PBEsol+U predicts that monoclinic CdZnAs2O7 in #9 (remark: doubtful: it includes the strain energy of another functional's geometry) has a ΔH_mix relative to Zn2As2O7 (C2/c) and Cd2As2O7 (C2/c) of 13.95 meV atom⁻¹.
HSE06 hybrid DFT gives Zn3CdAs4O14 in P1 (remark: doubtful: the cell and its end members may not have kept one structure) a ΔH_mix relative to Zn2As2O7 (C2/c) and Cd2As2O7 (C2/c) of 8.061 meV atom⁻¹.